r2SCAN+D3(BJ) run on LaIrSi3 (I4mm) finished: density of states N(E) averaged over approximately EF ± 0.4 eV = 0.294 states/eV per atom